Calculated properties

Q: What does HSE06 give for BaNiSe2O8 (space group R-3)?
A: The largest atomic spin magnetic moment is 1.753 μB.

Task: estimate the WC result for rhombohedral Fe₃N₈ (space group R3̄m, rhombohedral) (spins parallel).
Answer: largest atomic spin magnetic moment 1.046 μB

Task: estimate the HSE06 result for hexagonal Sn₂ZnNiU₂ (space group P6̄m2, hexagonal) (+1% biaxial strain in the (0001) plane) (remark: doubtful: the result may have an error that comes from the set-up or the analysis).
Answer: largest atomic spin magnetic moment 2.358 μB

Q: What does HSE06 give for hexagonal PuCsCO₅ (space group P6₃/mmc, hexagonal)?
A: The largest atomic spin magnetic moment is 3.264 μB.

Q: What does r2SCAN give for NiTeMoO6 (space group P21212) (remark: not the ground state)?
A: The largest atomic spin magnetic moment is 1.693 μB.

Q: What does PBE0 give for trippkeite CuAs₂O₄ (+1.5% biaxial strain in the (110) plane)?
A: The largest atomic spin magnetic moment is 0.747 μB.

Task: estimate the PBEsol result for cubic Ni₂FeS₄ (space group Fd3̄m, cubic) (on the lattice of FeCr2S4) (remark: doubtful).
Answer: largest atomic spin magnetic moment 2.463 μB

Q: What does HSE12s give for RbCuMnTe2 (space group I-4m2) (+2.4% uniaxial strain along [001], other dimensions held)?
A: The largest atomic spin magnetic moment is 4.544 μB.

Q: What does HSE06 give for rhombohedral GdKTe₂ (space group R3̄m, rhombohedral) (+1% uniaxial strain along [1-100])?
A: The largest atomic spin magnetic moment is 6.884 μB.

Task: estimate the r2SCAN result for orthorhombic Al₂CoTeO₈ (space group Cmmm, orthorhombic).
Answer: largest atomic spin magnetic moment 0.647 μB

Task: estimate the N12 result for monoclinic MnCuNaSe₂ (space group Cm, monoclinic).
Answer: largest atomic spin magnetic moment 3.927 μB

Q: What does HSE06+D3(BJ) give for monoclinic TiSnVS₆ (space group Cm, monoclinic)?
A: The largest atomic spin magnetic moment is 1.113 μB.